CsNaTiO3 (Cmcm), Cs on Na's site
functional: r2SCAN with HSE06 band edges
transition level above valence band (+1/0): 0.84 eV
transition level below conduction band (+1/0): 4.33 eV